crystal  space group  case  theory  remark  Cu 2p core-level shift with respect to Cu_Hf in the -3 charge state [eV]  initial-state term of ΔE_B(Cu 2p) (reference: Cu on the Hf site, defect charge -3) [eV]  final-state contribution to the Cu 2p core-level shift relative to Cu on the Hf site in charge state -3 [eV]
monoclinic HfO2  P21/c, No. 14  Ba substituting for Hf neighboring an interstitial Cu atom (Ba_Hf–Cu_i), charge -1, atom: Cu with 4 O at 1.96 to 2.09 Å and 3 Hf at 2.50 to 2.80 Å, part of the defect  r²SCAN ΔSCF  such values missed their lab check, which had only other elements  2.62  2.91  -0.29